compound & symmetry & case & theory & remark & surface formation energy [J/m2] \\
\hline
Mo$_{3}$InS$_{3}$(0001) & P6$_{3}$/m & 11.1 Å film & DFT (PBEsol) & doubtful: the cells may differ in a second way, such as a distortion that only some of them made, so their differences needn't come from the stated change & 1.09 \\